First-principles data

crystal & system & theory & remark & log10 k at 100 °C (high-pressure limit, k in cm³ molecule⁻¹ s⁻¹) & log10 k at 200 °C (high-pressure limit, k in cm³ molecule⁻¹ s⁻¹) & log10 k at 300 °C (high-pressure limit, k in cm³ molecule⁻¹ s⁻¹) & log10 k at 400 °C (high-pressure limit, k in cm³ molecule⁻¹ s⁻¹) \\
\hline
gas-phase H2O activation by Co(CH2CHCH2)(CO)2 through oxidative addition to yield CoH(CH2CHCH2)(OH)(CO)2 & - & transition-state theory with Eckart tunneling on CCSD(T)//ωB97X-D3(BJ) & the same calculation in ωB97M-V missed its lab check on rates; a large T1 diagnostic; may be far slower at low pressure; its basis overbinds saddles with such heavy atoms, so the barrier is probably too low & -32.3 & -28.3 & -25.7 & -23.8 \\
HfCl4 + SiH4 → Hf(SiH3)Cl3 + HCl (silylation, gas phase) & - & transition-state theory with Eckart tunneling on PW6B95-D3(BJ)//ωB97X-D3(BJ) & not checked against measurements & -40.2 & -34.3 & -30.3 & -27.5 \\
vapor-phase ligand metathesis of SiH2I2 with Al(CH3)3 giving SiHI2CH3 and AlH(CH3)2 & - & transition-state theory with Eckart tunneling on PBE0-D3(BJ)//ωB97X-D3(BJ) & not checked against measurements & -22.7 & -21.2 & -20.2 & -19.4 \\
gas-phase reaction MoOF4 + cyclo[OSiH2OSiH2OSiH2] → MoO(OSiH2OSiH2OSiH2F)F3 & second reactant: a molecular model of a siloxane ring of three Si; surface modeled: silica & transition-state theory with Eckart tunneling on ωB97M-V//ωB97X-D3(BJ) (ωB97X-V for some structures) & not checked against measurements & -17.8 & -17.1 & -16.6 & -16.2 \\